First-principles data

aluminum rhodium oxide (Al₅Rh₃O₁₂) in R3, rhombohedral, (112̄6) surface | r2SCAN (remark: may be polar) | surface energy: 2.1 J/m²
Zr₂N₂Te in Immm, orthorhombic | r2SCAN | density: 5.71 g/cm³ | energy above competing phases: 17 meV/atom | cohesive energy: 6.27 eV/atom
thallium titanium oxide (Tl₂Ti₂O₇) in Fd3̄m, cubic | r²SCAN+rVV10 | energy of formation: -2.2 eV per atom
SiS₂ in P4₂/nmc, tetragonal | PBEsol | density: 2.40 g/cm³ | energy above competing phases: 67 meV/atom [experiment: SiS2 (orthorhombic, Ibam): density = 2.02 g/cm³]
Ti₁₆Ge₅N₁₂ in P6̄m2, hexagonal | r2SCAN | energy above competing phases: 31 meV/atom | cohesive energy: 6.14 eV/atom | states at Fermi level: 0.43 per eV per atom
RuTeSe in P2₁3, cubic | HSE06 | computed band gap: 1.1 eV
schafarzikite-type ZnSb₂O₄ | r2SCAN | electronic permittivity by r2SCAN: 4.50
TaNbC in P3m1 | r2SCAN | energy of formation: -0.6 eV per atom